First-principles data

r2SCAN-D4//ωB97X-D3(BJ) predicts that gaseous Cr(acac)⁻ (septet, anion of: (acetylacetonato)chromium) (remark: the triplet is spin-contaminated, so the true gap may differ much) has an electronic energy of the triplet relative to the septet of 0.31 eV.